Simulation summary

Ge-substituted BAs (F-43m, 1.56% Ge occupancy on the B site, 5.7×10²⁰ cm⁻³), neutral dopants in a periodic supercell, undoped r2SCAN lattice parameters, without SOC
functional: r²SCAN
remark: not checked against measurements
shift of the valence band edge on doping (aligned at the host's cores): -0.019 eV
spectral weight kept by the valence band edge: 99 %
share of the valence band edge on Ge: 0.9 %
shift of the conduction band edge on doping (aligned at the host's cores): -0.065 eV
spectral weight kept by the conduction band edge: 98 %
share of the conduction band edge on Ge: 3.0 %

As2Se3 (C2/m), interstitial Ag
functional: r2SCAN+rVV10 with HSE06 band edges
remark: a lower state may be missing; less sure for a partly filled d or f shell; this method missed its lab check
transition level above valence band (+1/-1): 0.83 eV
transition level below conduction band (+1/-1): 0.23 eV

SiO$_2$ glass with six Si atoms per OH group (represented by Si$_{36}$O$_{75}$H$_6$), reaction Si-O + CH3OH → Si-OCH3 + H-O of one molecule with one Si-O bond, in the cleavage product of an individual 1.63 Å Si–O bond chosen for a low-lying transition state, target Si bearing 4 O, departing O shared by 2 Si, bridging angle 136°
functional: r2SCAN+rVV10
remark: the glass is a bond-switching model
Bader charge of the attacked Si: 3.26 e
Bader charge of the leaving O: -1.46 e
Bader charge of the molecule's O: -1.41 e
Bader charge of the transferred H: 0.66 e

breaking by OH⁻ in the presence of N(CH$_3$)$_4$⁺, in water, of the Si-Si bond of an edge Si(OH)$_2$-Si on a ten-atom silicon cage capped with H (a (100)-face cluster model of silicon), 1 M pre-complexed etchant, +3 explicit H2O, associative route
functional: r2SCAN-D4/SMD//B3LYP-D4
remark: this method missed its lab check
Gibbs energy of the reactant complex relative to the separated reactants (25 °C): -28.2 kJ/mol
Gibbs energy of the first transition state relative to the separated reactants (Si-O forms, 25 °C): 31.3 kJ/mol
Gibbs energy of the first intermediate relative to the separated reactants (adduct, 25 °C): -1.1 kJ/mol
Gibbs energy of the second intermediate relative to the separated reactants (with the bond broken and a new group on the center, 25 °C): -42.2 kJ/mol
Gibbs energy of the third transition state relative to the separated reactants (H transfer, 25 °C): -44.5 kJ/mol
Gibbs energy of the product complex relative to the separated reactants (25 °C): -100.2 kJ/mol

amorphous In-Ga-Zn oxide (In:Ga:Zn = 5:1:3), hydroxyl's O at an O vacancy holding two H (charge +2)
functional: HSE06 ΔSCF on r2SCAN geometries
remark: a learned potential made the glass; some sites include a lasting rearrangement of the glass
scatter (1σ) of the core-level O 1s binding-energy shift (over 6 sites): 0.30 eV

Zn at the symmetric (11$\bar{2}$4)[1$\bar{1}$00] tilt GB in Ru (hcp), substituted for Ru, areal solute concentration 3.1 atoms/nm²
functional: PBEsol + Landauer transport
remark: the same calculation in r2SCAN missed its lab check on pure metals' clean boundaries; may not be converged
specific resistance added to the clean boundary's: -0.059 fΩ m²
specific resistance: 0.682 fΩ m²
mean electron reflection probability: 54.4 %
Landauer conductance per area: 0.7980 ×10¹⁵ S/m²

SiO$_2$/Si(110), Si dangling bond (backed by two O and one Si) with added F (charge 0; 1.7 Å into the amorphous SiO2 from the interface; nearest its centre are F at 0.8 Å, Si at 0.8 Å and O at 2.0 Å) in a stack
functional: PBEsol on HSE06 geometries
remark: atoms' shifts narrowly missed their lab check; one small model of the interface
initial-state Si 2p binding-energy shift caused by the defect (one atom 0.8 Å from the defect's centre): 0.58 eV
initial-state O 1s binding-energy shift caused by the defect (mean over 2 atoms 2.0 Å from the defect's centre): 0.12 eV
initial-state Si 2p binding-energy shift caused by the defect (one atom 2.6 Å from the defect's centre): 0.10 eV
initial-state O 1s binding-energy shift caused by the defect (one atom 3.2 Å from the defect's centre, the lower in value of 2 sorts there): -0.13 eV
initial-state O 1s binding-energy shift caused by the defect (one atom 3.2 Å from the defect's centre, the higher in value of 2 sorts there): -0.04 eV
initial-state O 1s binding-energy shift caused by the defect (one atom 3.5 Å from the defect's centre): 0.01 eV

wurtzite AlN, Hg replacing Al, charge 0, spin 1/2, about C3v symmetry, nucleus: N with 4 Al at 1.89 Å, 2.86 Å from the atom with the most spin, mean of 3 alike
functional: HSE
isotropic ¹⁴N hyperfine coupling a: 2.93 MHz
axial ¹⁴N hyperfine coupling b (A∥ = a + 2b): 2.12 MHz
quadrupole coupling eQVzz/h of ¹⁴N: -0.08 MHz
net spin on the atom (in its Voronoi cell): 0.037 electrons
net s spin on the atom (in its PAW sphere): 0.002 electrons
net p spin on the atom (in its PAW sphere): 0.027 electrons

ordered Hf$_{0.5}$Zr$_{0.5}$O$_2$ (Pc), Ti–La complex (Ti$_{\mathrm{Hf}}$–La$_{\mathrm{Hf}}$), polar orthorhombic phase, Hf and Zr in alternate (001) planes, charge -1, atom: O with 1 Hf at 2.05 Å, 2 Zr at 2.08 to 2.15 Å and 1 Ti at 2.58 Å, 2.6 Å from the defect
functional: r2SCAN ΔSCF
remark: such values missed their lab check
core-level O 1s binding-energy shift (relative to the same site in the perfect crystal): -0.58 eV
core-level O 1s binding-energy shift (relative to the mean over O's sites in the perfect crystal): -0.36 eV
initial-state part of the O 1s shift (relative to the same site in the perfect crystal): -0.52 eV
final-state (screening) part of the O 1s shift (relative to the same site in the perfect crystal): -0.06 eV

α-cristobalite SiO$_2$(101) with 4.9 single silanols per nm², one impact of a neutral 50 eV Ar atom, incident along the surface normal, on a trajectory passing 0.60 Å from the H atom 0.1 Å above the top and 1.31 Å from the O atom 0.3 Å below the top, substrate at 0 K, at the moment of maximum force on the projectile
functional: r²SCAN
remark: not checked against measurements; one trajectory, not a mean
potential energy (relative to the slab at rest and the projectile far away): 27.18 eV

Pca2₁ ZrO$_2$ with Al on 3.12% and V on 3.12% of the cation sites, zero pressure, one Zr$_{30}$AlVO$_{64}$ SQS
functional: r2SCAN+rVV10
remark: not checked against measurements
lattice constant a: 5.287 Å
lattice constant b: 5.042 Å
lattice constant c: 5.070 Å

amorphous In$_2$O$_3$, O atom (bonded to 4 In; 3.89 Å from the defect) at interstitial H (charge +1; as a hydroxyl; nearest metals In at 2.6 Å, In at 2.6 Å, In at 2.6 Å, In at 2.7 Å and In at 2.8 Å)
functional: LAK on r2SCAN geometries
remark: such values missed their lab check; a learned potential made the glass
quadrupole coupling C_Q of ¹⁷O: 1.87 MHz

Mn ad-cluster of 2 atoms on a freestanding MoS$_2$ sheet one layer thick, lacking one in 16 of its top S atoms, energetically best mounded or standing shape
functional: r2SCAN+rVV10
remark: the heaped form may be barely stable, or a saddle; its magnetic state differs between methods
shortest Mn-Mn distance within the cluster: 2.85 Å
shortest distance to a surface S atom: 2.50 Å
net Bader charge on the cluster: 0.89 e
net Hirshfeld spin moment on the cluster: 10.4 μB
adhesion energy against the free cluster frozen in this shape (positive if bound): 2.17 eV

Al:MgZnO$_2$ (Pmc2₁) at [Al] = 6.6×10²⁰ cm⁻³, i.e. 3.12% of the Zn sites, chemically ordered alloy, periodic neutral impurities, r2SCAN lattice of the undoped host, spin-orbit coupling neglected
functional: TASK on r2SCAN geometries
remark: the same calculation in HSE06 missed its lab check
optical effective mass along a (undoped host with as many electrons in rigid bands): 0.446 m_e
optical effective mass along b (undoped host with as many electrons in rigid bands): 0.473 m_e
optical effective mass along c (undoped host with as many electrons in rigid bands): 0.458 m_e

aqueous cleavage of the Si-H bond of SiH2(NH2)-H (a cluster model of hydrogen-rich nitride or polysilazane) by F⁻, microsolvated by 3 extra waters, 1 mol/L etchant, associative route
functional: PBE0-D3(BJ)/SMD//B3LYP-D4
remark: this method missed its lab check
Gibbs energy of the third intermediate relative to the separated reactants (adduct, 25 °C): 31.0 kJ/mol
Gibbs energy of the fourth transition state relative to the separated reactants (Si-H breaks, 25 °C): 61.3 kJ/mol
Gibbs energy of the fourth intermediate relative to the separated reactants (with the bond broken and a new group on the center, 25 °C): 31.3 kJ/mol
Gibbs energy of the fifth transition state relative to the separated reactants (2 H transfers, 25 °C): 38.5 kJ/mol
Gibbs energy of the product complex relative to the separated reactants (25 °C): -48.9 kJ/mol

a-InGaZnO (In:Ga:Zn = 5:1:6), Zn atom (bonded to 5 O at 1.89 to 2.37 Å), sample 7, generated by quenching, no defect introduced
functional: r²SCAN
remark: such values missed their lab check; a learned potential made the glass
quadrupole coupling C_Q of ⁶⁷Zn: -14.8 MHz
field-gradient asymmetry η: 0.40

an extra Ni atom in amorphous Zn2SiO4, charge +3, Fermi level at mid-gap, mean over cells' lowest sites
functional: HSE06 on r2SCAN geometries
remark: not checked against measurements; a learned potential made the glass
solution energy (against a free Ni atom): -3.02 eV

Ga(OH)$_2$(H$_2$O)-PH$_2$ + H$_2$O$_2$ reaction in water (Ga–P bond oxidation, cluster model of GaP), reactants plus 6 explicit H2O, etchant conc. 1 M, multistep oxidative route
functional: ωB97M-V/C-PCM//B3LYP-D4
remark: this method missed its lab check; probably too high, as this functional overestimates saddles with a long O-O bond; includes the metal's uptake of water; the metal may hold too few waters
Gibbs energy of the third transition state relative to the separated reactants (P-O forms, Ga-P breaks, O-O breaks and H transfer, 25 °C): 79.2 kJ/mol

a shorted capacitor of polar (Pca21) ZrO2 (001) between N-ended TiN(111) electrodes, 8 cation planes thick, rock-salt TiN strained to fit the film, abrupt single-domain model, polarization counted from cubic fluorite
functional: r2SCAN+rVV10
remark: not checked against measurements
mean out-of-plane polar cation-anion offset in the bulk: 0.29 Å

zinc blende AlSb, H in an interstitial position, defects of charge +1 at 1 × 10²⁰ cm⁻³, no scattering by free electrons or holes
functional: r2SCAN + T-matrix and Boltzmann transport
remark: this method missed its lab check on dopants that give free carriers; the defect's scattering is probably a little low; rough, as an atom is too loosely held to be harmonic
mean phonon-defect scattering rate (0.5 THz): 0.020 ns⁻¹
mean phonon-defect scattering rate (1 THz): 0.47 ns⁻¹
mean phonon-defect scattering rate (1.5 THz): 34 ns⁻¹
mean phonon-defect scattering rate (2 THz): 39 ns⁻¹
mean phonon-defect scattering rate (3 THz): 16 ns⁻¹

zircon-type ZrSiO$_4$, silicon–oxygen divacancy (Va$_{\mathrm{Si}}$–Va$_{\mathrm{O}}$), charge -3, spin 1/2, about Cs symmetry, nucleus: Zr with 7 O at 2.00 to 2.36 Å, 3.71 Å from the atom with the most spin
functional: DD-PBE0 on HSE06 geometries
remark: hardly checked against measurements for such a metal; the orbital term is left out, and may be large; the isotropic part lacks core polarization
axial ⁹¹Zr hyperfine coupling b (A∥ = a + 2b): -7.67 MHz

polar orthorhombic Hf$_{0.75}$Zr$_{0.25}$O$_2$ (space group 29) with a cation-site Ge fraction of 3.12%, zero pressure, one Hf$_{23}$Zr$_8$GeO$_{64}$ SQS
functional: r2SCAN+rVV10
remark: not checked against measurements
mean optical permittivity: 4.80

the second transition state in the aqueous cleavage of the Si-Si bond of SiH2-Si on an edge of a ten-atom cage cut from silicon and capped with H, as on a (100) face (a cluster model of silicon) by NH2O⁻, 3 further explicit waters, etchant at 1 mol/L, associative path; at this point: Si-Si breaks
functional: B3LYP-D4/C-PCM
Si-Si distance (bond to the leaving group): 4.322 Å
magnitude of the imaginary frequency: 37 cm-1

HCHO adsorbed on (110)-oriented Mo precovered with ethylbenzene at 1.7 × 10¹⁴ molecules/cm², 1.75 nm² cell, PhEt: ethylbenzene
functional: rev-vdW-DF2
remark: this method missed its lab check on clean surfaces; the search may have missed a lower arrangement of the layer; the clean surface's cell may differ in width
change in adsorption energy from the clean surface (positive if weaker): 0.02 eV

hydroxylated monoclinic ZrO$_2$($\bar{1}$11) surface (4.5 bridging OH/nm²), Si atom (bonded to 2 H and 2 I, and to 2 O of the surface) of intact adsorbed SiH2I2, θ = 0.75 nm⁻²
functional: HSE06 ΔSCF on r2SCAN+rVV10 geometries
remark: not checked against measurements; at best metastable, as a reacted form is lower; a bond of the surface opens
core-level Si 2p3/2 binding-energy shift (relative to Si bonded to 2 H and 2 I in gaseous SiH2I2): -1.97 eV

clean (110)-oriented AlAs surface, reaction P2(g) → P2* (adsorption of a growth species), simulation box cross-sectional area: 1.36 nm2
functional: HSE06-D3(BJ)//r2SCAN+rVV10
remark: its k-points omit Γ, so the gap may be too wide
calculated gap of the thin slab with its surface states (before adsorption): 2.20 eV
highest occupied level of the slab (before adsorption, relative to vacuum): -6.00 eV
lowest unoccupied level of the slab (before adsorption, relative to vacuum): -3.80 eV
calculated gap of the thin slab with its surface states (with the molecule adsorbed): 1.99 eV
highest occupied level of the slab (with the molecule adsorbed, relative to vacuum): -5.89 eV
lowest unoccupied level of the slab (with the molecule adsorbed, relative to vacuum): -3.90 eV

V$_2$N (P$\bar{3}$1m), O$_{\mathrm{i}}$ diffusion, fast-diffusion direction, parallel to the (001) plane
functional: RPBE + harmonic transition-state theory on rescaled r2SCAN geometries and vibrations
remark: not checked against measurements; one saddle of the network is mostly a move of host atoms, with an assumed prefactor
log10 of the diffusivity in m²/s (100 °C): -26.4
log10 of the diffusivity in m²/s (400 °C): -17.7
log10 of the diffusivity in m²/s (800 °C): -13.7
activation energy of diffusion (Arrhenius slope at 400 °C): 1.44 eV
log10 of the diffusion prefactor D0 in m²/s (400 °C): -7.0

amorphous Ga-Zn oxide (Ga:Zn = 1:5), Zn atom (bonded to 4 O; 2.52 Å from the defect) at interstitial H (charge -1; as a hydroxyl; nearest metals Zn at 2.3 Å, Zn at 2.5 Å, Zn at 2.8 Å, Zn at 3.0 Å and Zn at 3.4 Å)
functional: r²SCAN
remark: not checked against measurements; a learned potential made the glass; metals trap two of the electrons, and in HSE06 such forms are almost never as stable as charge +1; includes a lasting rearrangement of the glass; without the cell's charged background, about 0.2 eV higher per unit of positive charge; with the core hole its sign may differ
initial-state Zn 1s binding-energy shift (relative to its element's mean in the defect-free film): 0.21 eV
initial-state Zn 1s binding-energy shift (relative to the same atom without the defect): 0.27 eV

an antiparallel bilayer of GaSe-type AlSe in AbbA AccA stacking, sites lettered from the bottom, anions in capitals
functional: optB86b-vdW
remark: not checked against measurements; sensitive to the choice of valence shells
energy relative to AbbA BaaB stacking: 63.69 meV per unit cell
interlayer spacing between the facing atomic planes: 3.854 Å

fluorinated monoclinic HfO2(-111), with 18.3 F per nm², surface Hf atom (bonded to 3 O and 4 F, and to F of the adsorbate; 2.1 Å below the adsorbate-free surface's top heavy atom) beside intact adsorbed XeF2, coverage 0.76 per nm²
functional: r2SCAN ΔSCF on r2SCAN+rVV10 geometries
remark: its lab check passed, but had no case like this; the surface is metastable, as it has a lower form; its calibration, in a metal, may not carry over; a bond of the surface opens; less sure for a transition metal in a compound
core-level Hf 4f7/2 binding energy (from the vacuum level of the adsorbate-free surface, calibrated to one measured line): 24.85 eV

β-Si$_3$N$_4$(0001) surface with 6.0 NH$_2$ groups and 6.0 NH groups per nm², etch step (*N)Si(OH)3 + H2O(g) → *NH + Si(OH)4(g) (H2O breaking the last Si-N back bond, with a neighbouring group of the surface as the proton's relay; once the site has reacted with 2 H2O), simulation box with 1.50 nm² in-plane area
functional: r2SCAN+rVV10
remark: this method missed its lab check on barriers; a lower path may exist
activation barrier (from the adsorbed state): 1.85 eV
transition-state energy (relative to the separated reactants): 1.19 eV
reverse barrier (from the adsorbed products): 2.40 eV

amorphous In-Ga-O with In:Ga = 1:5, Ga atom (neighbours O at 1.87, 1.91, 1.91 and 1.95 Å; H at 1.74 Å; nearest metal Ga at 2.76 Å; 1.74 Å from the defect) at an O vacancy with two H 4.2 and 7.2 Å away (charge +2; as one H on metal and a hydroxyl; the missing O was bonded to 3 Ga; the metals nearest to the vacant site are Ga at 1.9 Å, Ga at 2.2 Å, Ga at 2.3 Å, Ga at 3.0 Å and Ga at 3.0 Å)
functional: LAK ΔSCF on r2SCAN geometries
remark: not checked against measurements; a learned potential made the glass; without the cell's charged background, about 0.2 eV higher per unit of positive charge
core-level Ga 2p binding-energy shift (relative to its element's mean in the defect-free film): 0.08 eV